{"formula": "GeSi10Sn3", "sg": "#8", "case": "P replacing Si (site 9 of 10), 1 of 50 replaced", "xc": "optPBE-vdW", "N(E) within ~0.4 eV of E_F [states/eV per atom]": 0.159}
{"formula": "AuCuNi3Sn2", "sg": "#1", "case": "neutral vacant Cu site, 35-site supercell", "xc": "GGA-PBEsol", "N(E) within ~0.4 eV of E_F [states/eV per atom]": 0.691}
{"formula": "AlCo3Cu4", "sg": "#156", "case": "Pt replacing Co (site 2 of 3), dopant: Pt, 16.7%", "xc": "LDA", "N(E) within ~0.4 eV of E_F [states/eV per atom]": 0.757, "spin polarization P close to the Fermi level [%]": -49.65, "net spin magnetisation per cell [Bohr magnetons]": 8.069, "maximum local spin moment [Bohr magnetons]": 1.633}
{"formula": "Ba2O6ScSn", "sg": "#225", "case": "neutral vacant Ba site, 30-site supercell", "xc": "GGA-PBEsol", "N(E) within ~0.4 eV of E_F [states/eV per atom]": 0.855}
{"formula": "Ge4Nb3Ti3", "sg": "#5", "xc": "GGA-PBEsol", "N(E) within ~0.4 eV of E_F [states/eV per atom]": 0.449}
{"formula": "D022 Al3Ta", "case": "Sb replacing Ta, 1 of 9 replaced", "xc": "GGA-PBEsol", "N(E) within ~0.4 eV of E_F [states/eV per atom]": 0.331}
{"formula": "IrMgP", "sg": "#189", "case": "As replacing P (next to 3 Ir and 6 Mg), dopant: As, 16.7%", "xc": "GGA-PBEsol", "N(E) within ~0.4 eV of E_F [states/eV per atom]": 0.282}
{"formula": "P3SSe4Y8", "sg": "#166", "case": "neutral vacant Y site (next to 2 P, 1 S and 3 Se), 32-site supercell", "xc": "HSE12s", "N(E) within ~0.4 eV of E_F [states/eV per atom]": 0.283}
{"formula": "ZrSe2", "sg": "C2/m", "xc": "vdW-DF3-opt2", "N(E) within ~0.4 eV of E_F [states/eV per atom]": 0.262}
{"formula": "GaIn4Mg2", "sg": "#1", "case": "Zn replacing In (site 8 of 8), 1 of 16 replaced", "xc": "r²SCAN", "N(E) within ~0.4 eV of E_F [states/eV per atom]": 0.384}
{"formula": "BaCoSi2", "sg": "#59", "case": "Ca replacing Ba, 1 of 8 replaced", "xc": "r²SCAN", "N(E) within ~0.4 eV of E_F [states/eV per atom]": 0.505}
{"formula": "PRuSrZn", "sg": "#129", "case": "neutral vacant Ru site, 32-site supercell", "xc": "r2SCAN+rVV10", "N(E) within ~0.4 eV of E_F [states/eV per atom]": 0.419}
{"formula": "Cu2Ga2MgSc", "sg": "#164", "case": "Ag replacing Cu, 1 of 12 replaced", "xc": "GGA-PBEsol", "N(E) within ~0.4 eV of E_F [states/eV per atom]": 0.421}
{"formula": "CmO2", "sg": "#225", "case": "Ta replacing Cm, 1 of 8 replaced", "xc": "LDA+U", "remark": "doubtful", "N(E) within ~0.4 eV of E_F [states/eV per atom]": 0.464, "spin polarization P close to the Fermi level [%]": 99.19}
{"formula": "C3HfNb2", "sg": "#164", "case": "Mo replacing Nb, 1 of 8 replaced", "xc": "r²SCAN", "N(E) within ~0.4 eV of E_F [states/eV per atom]": 0.282}
{"formula": "Rh5Sn3", "sg": "#65", "case": "Sb replacing Sn (8-fold site), 1 of 12 replaced", "xc": "MS-B86bl", "N(E) within ~0.4 eV of E_F [states/eV per atom]": 0.457}